First-principles data

r2SCAN predicts that RhAgKF6 in P312 has a magnetisation of 0.075 T and a spin polarisation at Fermi level of -100 %.
r²SCAN+rVV10 predicts that Tl3PuBr2Cl6 in C2/m has a magnetisation of 0.14 T and a spin polarisation at Fermi level of 63 %.
r2SCAN predicts that Co5CaSi3 in Cmcm has a magnetisation of 0.47 T and a spin polarisation at Fermi level of 11 %.
r2SCAN predicts that Ga3Ni4Y2Si in P-4m2 has a magnetisation of 0.045 T and a spin polarisation at Fermi level of 5 %.